First-principles data

We ran r²SCAN on strontium scandium oxide (Sr₂Sc₂O₅) (space group P4/mmm) (uniaxial strain ∥ [100]: -3%, transverse dimensions constant) and found that its calculated smallest valence-to-conduction band gap at the same k-point is 2.470 eV.
When copper hafnium zirconium selenide (Cu₄HfZrSe₆) (space group Pm) (+0.8% [010] uniaxial strain) is calculated with rev-vdW-DF2, the calculated smallest valence-to-conduction band gap at the same k-point is 0.393 eV.
We ran HSE06 on calcium tungsten oxide (Ca₃WO₆) (space group P2₁/c) (at 3 GPa) and found that its calculated smallest valence-to-conduction band gap at the same k-point is 4.968 eV.
We ran r2SCAN+D3(BJ) on Cu₄Sb₄Se₃STe₄ (space group Pm) (-3% biaxial strain parallel to (001), zero out-of-plane strain) and found that its calculated smallest valence-to-conduction band gap at the same k-point is 0.728 eV.
When AuGaTe2 (space group I-42d) is calculated with HSE06, the calculated smallest valence-to-conduction band gap at the same k-point is 0.216 eV.
We ran TPSSh on Sb₂Se₂Te (space group R3̄m) (at 2 GPa) and found that its calculated smallest valence-to-conduction band gap at the same k-point is 0.637 eV.
We ran PBEsol on Li₂SnS₂Se (space group Cmc2₁) and found that its calculated smallest valence-to-conduction band gap at the same k-point is 2.043 eV.
We ran HSE06 on Mg5HgS4Se2 (space group P3m1) (-4.5% biaxial strain in the (11-20) plane) and found that its calculated smallest valence-to-conduction band gap at the same k-point is 2.125 eV, its median photon energy hν for optical transitions is 7.567 eV, its strain energy E_s is 21.02 meV/atom and its mean in-plane stress σ_∥ (positive = tensile) is -2.741 GPa.